MACE-MPA-0 (machine-learned potential) predicts that a (100)-oriented orthorhombic VZnO3 surface (Pnma, #62) (7.7 Å thick film) has a γ_surf of 0.7 J m⁻².
HSEsol predicts that the (11-20) surface of Ba2Au3 (R-3m) (11.9 Å film) (remark: doubtful: it includes the strain energy of another functional's geometry) has a γ_surf of 0.6 J m⁻².
optB88-vdW gives a (11-20)-oriented rhombohedral TaTiCN surface (R3m, #160) (6.1 Å thick film) (remark: doubtful: it includes the strain energy of another functional's geometry) a γ_surf of 3.3 J m⁻².
SG4 gives a (11-20)-oriented trigonal AlIn2NAs2 surface (P3m1, #156) (3.9 Å thick film) (remark: doubtful: it includes the strain energy of another functional's geometry) a γ_surf of 0.4 J m⁻².
SevenNet-l3i5+D3(BJ) (machine-learned potential) predicts that a (001)-oriented monoclinic ScLaO3 surface (P21/m, #11) (6.4 Å thick film) has a γ_surf of 0.8 J m⁻².
PET-OMat-S (machine-learned potential) predicts that a (11-20)-oriented hexagonal NiPtCo4 surface (P6/mmm, #191) (4.0 Å thick film) has a γ_surf of 1.9 J m⁻².
r²SCAN gives the (010) surface of RhNbO4 (P2/c) (11.4 Å film) a γ_surf of 1.6 J m⁻².
r²SCAN predicts that a (001)-oriented orthorhombic NiFe2 surface (Pnma, #62) (11.3 Å thick film) has a γ_surf of 2.4 J m⁻².
PET-OMAD-S (machine-learned potential) predicts that a (100)-oriented tetragonal RuCaBN surface (P4/nmm, #129) (7.1 Å thick film) has a γ_surf of 1.7 J m⁻².
LDA gives the (010) surface of Cu2ZnSiS3Te (Cm) (7.5 Å film) (remark: doubtful: it includes the strain energy of another functional's geometry) a γ_surf of 0.7 J m⁻².
PBEsol gives a (11-20)-oriented rhombohedral In2Ni2Mg3 surface (R-3m, #166) (11.2 Å thick film) a γ_surf of 1.1 J m⁻².
r2SCAN+D4+SOC gives a (11-20)-oriented rhombohedral BiSrBaAt surface (R3m, #160) (10.0 Å thick film) (remark: doubtful: it includes the strain energy of another functional's geometry) a γ_surf of 0.5 J m⁻².
r²SCAN gives a (11-20)-oriented rhombohedral ordered InP0.75As0.25 surface (R3m, #160) (10.5 Å thick film) a γ_surf of 0.7 J m⁻².
PET-OMat-S (machine-learned potential) gives a (100)-oriented tetragonal MnTa4 surface (I4/m, #87) (10.8 Å thick film) a γ_surf of 2.6 J m⁻².
HSE06 gives a (100)-oriented tetragonal FeMnBaAs2 surface (I-4m2, #119) (7.9 Å thick film) (remark: doubtful: it includes the strain energy of another functional's geometry) a γ_surf of 0.8 J m⁻².
MS0 predicts that a (100)-oriented tetragonal Ti3Ge2 surface (P4/mbm, #127) (6.7 Å thick film) (remark: doubtful: it includes the strain energy of another functional's geometry) has a γ_surf of 2.4 J m⁻².